{"compound": "2 added F at a regular Ge-Ge bond near the nitridated GeO2/Ge(001) interface", "system": "1.1 Å into the Ge from interface 2", "method": "TASK", "remark": "one site in one model; shallow levels aren't counted", "Fermi-level-independent charge state within the band gap of Ge [e]": 0.00}
{"compound": "AlSb", "space_group": "F-43m, cubic", "system": "Cu in an interstitial site at the intrinsic (111) stacking fault, charge +1", "method": "r2SCAN (VASP)", "net atomic charge of Cu from Bader analysis, lowest-energy site in the fault [e]": -0.1, "distance from Cu to its nearest Al neighbour at the most energetically favourable site in the fault [Å]": 2.616, "Q_Bader(Cu), far from the fault [e]": -0.1, "shortest Cu–Al bond length far from the fault [Å]": 2.623}
{"compound": "surface reaction AlH(CH3)2_ad → Al(CH3)2_ad + H_ad on Al-terminated Al3Ti(110) in the presence of 10.0 coadsorbed Cl per nm²", "system": "1.4 nm² cell", "method": "rev-vdW-DF2", "remark": "this method missed its lab check on clean surfaces' barriers; the layer has a lower arrangement that the search missed; the barrier may be far too high, as the path may not begin at the reactant's lowest pose; the saddle has no imaginary mode on a rigid slab; the surface itself rearranges; may include a further rebuilding of the surface; it binds differently on the clean surface", "transition-state energy relative to that on the clean surface, both referenced to the gas phase [eV]": 0.14}
{"compound": "RhSi", "space_group": "Pnma, orthorhombic", "system": "Si-site Re", "method": "r2SCAN meta-GGA", "Re Bader charge [e]": 0.38, "local magnetic moment on Re [μB]": 0, "V_rel [Å^3]": 6.0, "minimum Re-Rh distance [Å]": 2.43, "minimum Re-Si distance [Å]": 2.55}
{"compound": "Al(CH3)3* → Al(CH3)2* + CH3* on Rh(111) precovered with 6.0 Cl atoms/nm²", "system": "1.01 nm² cell", "method": "harmonic transition-state theory on rev-vdW-DF2", "remark": "this method missed its lab check on clean surfaces' barriers; the layer rearranges into a higher form than its reference, and a lower one may exist; any barrier to entering the layer is left out; may be too fast, as any rise to the separated fragments isn't counted", "log10 of the reactive sticking probability at 300 °C, assuming no blocking by the layer": 0.0}
{"compound": "InP", "system": "complex formed by P-site O and a missing In atom, charge -1, spin 1/2, about Cs symmetry, nucleus: P with 3 In at 2.55 Å, with the most spin", "method": "PBEsol on HSE06 geometries", "Voronoi atomic spin population ρ [electrons]": 0.575}
{"compound": "interstitial Co in amorphous SrTiO3", "system": "charge +3, Fermi level at mid-gap, mean over cells' lowest sites", "method": "HSE06 on r2SCAN geometries", "remark": "not checked against measurements; a learned potential made the glass", "solution energy referenced to the isolated Co atom [eV]": -3.20}
{"compound": "amorphous SiO2 slab bearing 4.1 OH per square nanometer of surface", "system": "band of the O-H stretch of hydrogen-bonded OH bonded to Si (the lower in wavenumber of 2 such; 2 modes per cell) at the reacting site after the step O-H* + Si(nPr)(OMe)3 → O-Si(OMe)3* + C3H8, 1.5 nm² cell", "method": "DFT (PBEsol)", "remark": "not checked against measurements; one small patch, and a learned potential made the glass; the product may have lower forms", "IIR per cell (E ⊥ surface) [km/mol]": 200}
{"compound": "clean InAs(110)", "system": "neutral Te atom on As's site, 1.57 nm² cell", "method": "RPBE//r2SCAN+rVV10", "remark": "r2SCAN+rVV10 missed its lab check; may include the trapping of the dopant's carrier", "ΔE_seg from layer 6 to the surface layer, negative when the atom prefers the surface layer [eV]": -0.55, "energy change on moving the atom from the sixth layer to the second layer [eV]": -0.09, "subsurface segregation energy from layer 6 to layer 3, negative if favored [eV]": -0.04, "E_seg(6→4), negative = favourable [eV]": 0.11}
{"compound": "HfO2", "space_group": "Pca21", "system": "F on O's site next to Sc on Hf's site, charge -1, spin 1/2, on the O site with 3 Hf at a mean 2.10 Å, about C1 symmetry, nucleus: O with 4 Hf at 2.11 to 2.25 Å, 2.25 Å from the atom with the most spin", "method": "DD-PBE0 on HSE06 geometries", "remark": "this charge is never the stable one; the electron may be partly the host's own", "isotropic hyperfine parameter a for ¹⁷O [MHz]": -14.0, "¹⁷O dipolar hyperfine coupling T (A∥ = a_iso + 2T) [MHz]": -6.84, "CQ(¹⁷O) [MHz]": 1.12, "Voronoi atomic spin population ρ [electrons]": 0.092}
{"compound": "TiSi2", "space_group": "Fddd", "system": "free-standing 1.28 nm diameter [001] nanowire, with a the shortest axis and c the longest, 78 atoms per repeat, as Ti26Si52", "method": "RPBE on rescaled r2SCAN geometries", "remark": "not checked against measurements; partly reconstructed from the ideal cut", "excess energy with respect to bulk at 0 K [eV per atom]": 0.483, "(E − E_bulk)/A at 0 K (A the nominal surface area) [J m⁻²]": 1.73}
{"compound": "rutile TiO2 with 1 Al for Ti and 1 interstitial H in 8 formula units", "system": "lowest arrangement found, (101) film clamped to the lattice of IrO2, space group P1, the ideal rutile cell's axes", "method": "DFT-LDA", "remark": "not checked against measurements; for one orientation of the dopants; the film keeps a shear from its dopants' order", "a-axis lattice constant [Å]": 4.661, "b [Å]": 4.366, "lattice constant c [Å]": 2.919}
{"compound": "amorphous Ga-Zn oxide (Ga:Zn = 1:1)", "system": "O atom (bonded to 2 Ga and 1 Zn at 1.81 to 1.92 Å), defect-free, quenched sample 8", "method": "r2SCAN meta-GGA", "remark": "such values missed their lab check; a learned potential made the glass", "electric quadrupole coupling constant C_Q of the O-17 nucleus [MHz]": 5.32, "quadrupolar asymmetry": 0.40}
{"compound": "otherwise H-saturated Si(110) surface", "system": "band of the bend of SiH bonded to three Si (the higher in wavenumber of 2 such; one mode per cell) beside the reacting site before the step SiH3CH3(g) → SiH2CH3* + H* (at two bonded surface atoms (bare Si and bare Si)), 1.3 nm² cell", "method": "rev-vdW-DF2", "harmonic wavenumber [cm-1]": 626}
{"compound": "lithium-doped CdTe (F-43m) with a dopant concentration of 4.5×10²⁰ atoms/cm³ (3.12% of the cadmium replaced)", "system": "periodic array of neutral dopants, at the undoped r2SCAN+rVV10 lattice, no spin-orbit coupling", "method": "r2SCAN meta-GGA", "remark": "the same calculation in HSE06 missed its lab check", "upward shift of the absorption onset energy [eV]": 0.306, "hole Drude effective mass [m_0]": 0.634, "Drude plasma frequency [eV]": 0.991}
{"compound": "wurtzite AlN", "space_group": "P63mc", "system": "Hf on Al's site next to Mg on Al's site, in its lowest form at each charge", "method": "HSEsol", "remark": "not checked against measurements", "algebraically smallest eigenvalue of Pij, the elastic dipole tensor, in the 0 charge state (positive if the crystal expands) [eV]": 9.7, "middle principal value of the elastic dipole tensor Pij at q = 0 (positive = expands the crystal) [eV]": 19.0, "P1 in the 0 charge state (elastic dipole principal values ordered P1 ≥ P2 ≥ P3, positive for dilatation of the crystal) [eV]": 20.3}
{"compound": "adsorbate-free In2O3(111) in the bixbyite structure", "system": "surface In atom (bonded to 5 O, and to Cl of the adsorbate; 0.9 Å below the adsorbate-free surface's top heavy atom) beside intact adsorbed HfCl4, coverage 0.56 per nm²", "method": "HSE06 ΔSCF on r2SCAN+rVV10 geometries", "remark": "its lab check passed, but had no case like this; partly dissociated, with a bond stretched by over 18%; at best metastable, as a reacted form is lower", "ΔEB(In 3d5/2) relative to the substrate line [eV]": 0.21}
{"compound": "β-ZrF4(100) bearing one additional ZrF4 unit", "system": "ligand transfer F* + TiCl4 → Cl* + TiFCl3, which hands Cl to the added Zr atom (originally bonded to 6 F; already with 2 Cl in place of as many F), 1.54 nm² cell", "method": "r2SCAN+rVV10", "remark": "this method missed its lab check on barriers; no saddle was found; other bonds change too", "intrinsic barrier from the adsorbed state [eV]": 1.06, "largest cumulative energy rise from any state to a later one on the reaction and desorption pathway [eV]": 1.06}
{"compound": "amorphous mixed oxide of indium, gallium and zinc in the atomic proportions 1:1:2", "system": "Zn atom (bonded to 4 O; 2.95 Å from the defect) at an O vacancy (charge +2; the missing O was bonded to 2 In and 2 Zn; nearest metals Zn at 2.3 Å, In at 2.3 Å, In at 2.4 Å, Zn at 2.9 Å and Zn at 3.2 Å)", "method": "r2SCAN meta-GGA", "remark": "such values missed their lab check; a learned potential made the glass; includes a lasting rearrangement of the glass", "⁶⁷Zn NMR quadrupolar coupling parameter C_Q [MHz]": -31.1, "quadrupolar asymmetry": 0.83}
{"compound": "amorphous mixed oxide of indium, gallium and zinc in the atomic proportions 2:1:2", "system": "O atom (bonded to 3 In and 1 Zn; 2.51 Å from the defect) at an O vacancy holding two H (charge 0; as two H on metals; the missing O was bonded to 3 In and 1 Zn; nearest metals In at 2.0 Å, Zn at 2.1 Å, In at 2.2 Å, In at 2.3 Å and Zn at 3.6 Å)", "method": "r2SCAN meta-GGA", "remark": "not checked against measurements; a learned potential made the glass; with the core hole its sign may differ", "initial-state O 1s core-level binding energy shift relative to the O average in the defect-free film [eV]": 0.15, "initial-state O 1s core-level binding energy shift relative to the same atom in the defect-free structure [eV]": -0.28}
{"compound": "reaction Ru(Me-amd)2(CO)2* → Ru(CH3NC(CH3)NCH2)(Me-amd)(CO)2* + H* on Ru(0001) precovered with 3.8 NH per nm²", "system": "1.59 nm² cell, Me-amd: N,N'-dimethylacetamidinate", "method": "harmonic transition-state theory on RPBE//rev-vdW-DF2", "remark": "may be too fast, as any rise to the separated fragments isn't counted", "log10 of the reactive sticking probability at 300 °C, assuming no blocking by the layer": -21.0}
{"compound": "HfF4 (bulk)", "space_group": "C2/c", "system": "etch reaction HfF4(s) + 3 iPrOH(g) → HfF(OiPr)3(g) + 3 HF(g)", "method": "rev-vdW-DF2//r2SCAN+rVV10", "remark": "only r2SCAN+rVV10 has a lab check's verdict", "ΔE_overall per atom removed [eV]": 3.12}
{"compound": "h-BN", "space_group": "P63/mmc, hexagonal", "system": "complex formed by B-site Si and a H interstitial, at the measured lattice, charge +1, spin 1/2, about Cs symmetry, nucleus: B with 3 N at 1.42 to 1.47 Å, 2.65 Å from the atom with the most spin, mean of 2 alike", "method": "r2SCAN on HSE06 geometries", "remark": "this charge is never the stable one", "boron-11 quadrupole coupling constant (QCC) [MHz]": 3.73, "Voronoi atomic spin population ρ [electrons]": 0.007}
{"compound": "Cu", "space_group": "Fm-3m, cubic", "system": "Co_Cu–Cl_Cu defect pair, 108-site supercell, 3.60 Å apart, on lattice sites 3.57 Å apart, sharing 4 host neighbours", "method": "PBEsol on rescaled r2SCAN geometries", "remark": "the same calculation in r2SCAN missed its lab check on indium's pairs in Cu and Ag", "binding energy of the complex (positive if association is favoured) [eV]": -0.046}
{"compound": "Mg-Sn co-doped h-BN-like AlN (8.33% Mg, 8.33% Sn of cation sites), constrained to be planar", "system": "stress-free, one quasi-random Al40Mg4Sn4N48 cell", "method": "HSE06 on r2SCAN+rVV10 geometries", "remark": "not checked against measurements", "relative energy with respect to the wurtzite phase [meV per formula unit]": 216.3}
{"compound": "ZrHfO4", "space_group": "Pc, monoclinic", "system": "complex formed by Hf-site Ti and a H interstitial, polar orthorhombic phase, Hf and Zr in alternate (001) planes, charge -2, spin 1/2, about C1 symmetry, nucleus: Zr with 7 O at 2.05 to 2.25 Å, 3.42 Å from the atom with the most spin", "method": "HSE06 hybrid DFT", "remark": "hardly checked against measurements for such a metal; the isotropic part lacks core polarization", "b(⁹¹Zr) (axial hf coupling, A∥ = a + 2b) [MHz]": 0.19}
{"compound": "reaction Mo((CH3)3CN)2(N(CH3)2)2(g) + NH3(g) → MoN(s) + 2 CH3C(CH2)CH3(g) + 4 HCN(g) + 13/2 H2(g)", "method": "rev-vdW-DF2", "remark": "this method missed its lab check, putting depositions too far uphill", "ΔE_rxn (electronic) [eV]": 8.61, "Gibbs reaction energy at 200 °C, all gases at 1 bar each [eV]": -0.13, "Gibbs reaction energy at 300 °C, all gases at 1 bar each [eV]": -1.59, "Gibbs reaction energy at 400 °C, all gases at 1 bar each [eV]": -3.05}
{"compound": "ZrSi2", "space_group": "Cmcm, orthorhombic", "system": "one added atom of antimony, having taken the site of one Si, which it pushed off", "method": "r2SCAN meta-GGA", "Sb Bader charge [e]": -0.56, "local magnetic moment on Sb [μB]": 0, "V_rel [Å^3]": 25.7, "minimum Sb-Si distance [Å]": 2.69, "minimum Sb-Zr distance [Å]": 2.87}
{"compound": "diamond (C)", "system": "Li at a substitutional site, net spin 3 μB at charge 0 and 2 μB at charge -1", "method": "r2SCAN meta-GGA", "remark": "the spin is unsure; such energies were too low in their lab check", "vertical transition energy for radiative electron capture, initial charge state 0 [eV]": 2.33, "vertical photoionization energy for electron emission from charge state -1 [eV]": 2.64, "vertical transition energy for radiative hole capture, initial charge state -1 [eV]": 1.71, "vertical photoionization energy for hole emission from charge state 0 [eV]": 2.02}
{"compound": "GaN", "system": "Ga-site Rh, charge +1, spin 1/2, about C1 symmetry, nucleus: Rh with 4 N at 1.95 to 2.00 Å, part of the defect and with the most spin", "method": "HSE06 hybrid DFT", "remark": "transition-metal guests' couplings missed their lab check; the orbital term is left out, and may be large", "isotropic ¹⁰³Rh hyperfine coupling a [MHz]": 40.1, "anisotropic ¹⁰³Rh hyperfine constant b (A∥ = a + 2b) [MHz]": 21.2}
{"compound": "decomposition of surface-bound SiH3Cl to surface-bound SiH3 and Cl on Si-terminated TaSi2(10-12) bearing an Cl precoverage of 9.2 per nm²", "system": "1.53 nm² cell", "method": "r2SCAN+rVV10//rev-vdW-DF2", "remark": "the same calculation in rev-vdW-DF2 missed its lab check on clean surfaces' barriers; the layer has a lower arrangement that the search missed; the barrier may be too high, as the path starts above the reactants' lowest state; the surface itself rearranges; counts from the reactant's rearranged layer; the top may be too high, as its layer is in a higher form than the reactant's; may include a further rebuilding of the surface; the layer is metastable; it binds differently on the clean surface", "transition-state energy relative to that on the clean surface, both referenced to the gas phase [eV]": 3.49}
{"compound": "rutile GeO2", "space_group": "P42/mnm", "system": "W on Ge's site, charge +1, 1 unpaired electron, no free-carrier scattering, 1e20 defects/cm³, averaged over directions", "method": "PBEsol (partly with r2SCAN force constants) + T-matrix and Boltzmann transport", "remark": "the same calculation in r2SCAN missed its lab check on dopants that give free carriers; the defect's scattering is probably a little low; leaves out scattering by the defect's spin or reorientation", "lattice thermal conductivity at 300 K with defect scattering from force-constant changes only [W/(m K)]": 42.0}